interstitial Rh atom in amorphous hydrogenated silicon carbonitride, a-SiCN:H, containing 39 at.% H, charge +1, mean over cells' lowest sites / r2SCAN (remark: the glass is a bond-switching model) / q_Bader(Rh): -0.24 e / total spin moment M_tot: 0 Bohr magnetons
isolated Rh atom on defective free-standing ML 1H-WS2 (one V_S, upper S sublayer), where it lands from below / r2SCAN+rVV10 / q_Bader(Rh): 0.27 e / Hirshfeld-partitioned spin magnetization on Rh: 0.75 Bohr magnetons / total spin moment M_tot: 1 Bohr magnetons / d_min(Rh–S): 2.24 Å / d_min(Rh–W): 2.71 Å
clean Rh(111) surface, surface Rh atom (bonded to H and 9 Rh, and to C of the adsorbate; level with the adsorbate-free surface's top heavy atom; one of 2 alike) beside reacted SiMe3(NHSiMe3) (split into C4H13NSi2 (on Rh) and 2 × CH3 (on Rh)), coverage 1.01 per nm² / r2SCAN on r2SCAN+rVV10 geometries (remark: other products may be lower) / Rh Bader charge (ground state): 0.03 e / final-state Bader charge of Rh, including the core-hole charge: -0.09 e
one Rh atom on free-standing pristine monolayer GaS, where it lands / r2SCAN+rVV10 / q_Bader(Rh): 0.06 e / Hirshfeld-partitioned spin magnetization on Rh: 0.72 Bohr magnetons / total spin moment M_tot: 1 Bohr magnetons / d_min(Rh–S): 2.24 Å / d_min(Rh–Ga): 2.30 Å
cubic gold (Au) (Fm-3m), Rh replacing Au at the coherent twin interface with (111) twin plane / r2SCAN / Bader charge of Rh at the site nearest the fault plane: 0.14 e / distance between rhodium and its closest atom, for Rh on the site nearest the fault plane: 2.879 Å / Bader charge of Rh far from the fault: 0.14 e / Rh nearest-neighbour distance far from the fault plane: 2.874 Å / relaxation volume at a bulk-like site far from the fault plane: -4.2 Å³
cubic rhodium aluminide (RhAl) (Pm-3m) / r2SCAN / Bader charge of Rh (on the site beside 8 Al and 6 Rh): -2.07 e / Bader charge of Al (on the site beside 8 Rh and 6 Al): 2.07 e
one Rh atom on free-standing monolayer 1H-MoS2 with O in place of one S of the upper face, where it lands from above / r2SCAN+rVV10 / q_Bader(Rh): 0.38 e / Hirshfeld-partitioned spin magnetization on Rh: 0.90 Bohr magnetons / total spin moment M_tot: 1 Bohr magnetons / d_min(Rh–O): 2.24 Å / d_min(Rh–S): 2.24 Å / d_min(Rh–Mo): 2.66 Å
interstitial Rh in organosilicate glass (SiCOH) with a methyl-to-Si ratio of 1, charge 0, mean over cells' lowest sites / r2SCAN (remark: the glass is a bond-switching model) / q_Bader(Rh): -0.24 e / total spin moment M_tot: 1 Bohr magnetons
cubic scandium trialuminide (Al3Sc) (Pm-3m), rhodium atom occupying an aluminum lattice site (Rh_Al) / r2SCAN / Rh Bader charge: -2.35 e / atomic magnetic moment of rhodium: 0.0 Bohr magnetons / defect relaxation volume: -2.9 Å³ / d_min(Rh-Al): 2.76 Å / d_min(Rh-Sc): 2.95 Å
one Rh atom on free-standing graphene with a Stone-Wales defect, where it lands / r2SCAN+rVV10 (remark: the atom heals the defect) / q_Bader(Rh): 0.33 e / Hirshfeld-partitioned spin magnetization on Rh: 0.86 Bohr magnetons / total spin moment M_tot: 1 Bohr magnetons / d_min(Rh–C): 2.28 Å
cubic copper (Cu) (Fm-3m), rhodium on the copper sublattice at the γus configuration for (110) slip by 1/2[1-10] / r2SCAN / Bader charge of Rh at the site nearest the fault plane: -0.39 e / distance between rhodium and its closest atom, for Rh on the site nearest the fault plane: 2.396 Å / Bader charge of Rh far from the fault: -0.42 e / Rh nearest-neighbour distance far from the fault plane: 2.558 Å / relaxation volume at a bulk-like site far from the fault plane: 3.0 Å³
isolated Rh atom on suspended single-layer h-BN containing a V_B, strained 4% biaxially in tension, where it lands / r2SCAN+rVV10 / q_Bader(Rh): 0.89 e / Hirshfeld-partitioned spin magnetization on Rh: 0.00 Bohr magnetons / total spin moment M_tot: 0 Bohr magnetons / d_min(Rh–N): 1.91 Å
monoclinic hafnium(IV) oxide, interstitial rhodium (Rh_i), charge +3, atom: Rh with 6 O at 2.01 to 2.16 Å and 2 Hf at 2.59 Å, part of the defect / r2SCAN / net Bader charge on Rh in the ground state: 1.15 e
hexagonal rhenium (Re) (P6_3/mmc), Rh solute atom at an Re lattice site near the I2 SF on (0001) / r2SCAN / Bader charge of Rh at the site nearest the fault plane: -0.49 e / distance between rhodium and its closest atom, for Rh on the site nearest the fault plane: 2.73 Å / Bader charge of Rh far from the fault: -0.49 e / Rh nearest-neighbour distance far from the fault plane: 2.717 Å / relaxation volume at a bulk-like site far from the fault plane: -1.4 Å³
Rh on Ti's site in amorphous TiB2, mean over sites / r2SCAN (remark: a learned potential made the glass) / q_Bader(Rh): -0.33 e / VB(Rh): 15.7 Å³ / local moment on the Rh atom: 0.0 Bohr magnetons / nearest-neighbor distance of Rh: 2.19 Å
an extra Rh atom in amorphous Ta4N5, relaxed from the largest voids, mean over sites / r2SCAN (remark: a learned potential made the glass) / Bader effective charge of Rh at its stable site, positive for electron loss: -0.48 e / Bader volume of Rh at rest: 18.1 Å³ / magnetic moment of Rh at rest: 0.0 Bohr magnetons / dNN of Rh at its relaxed site: 2.19 Å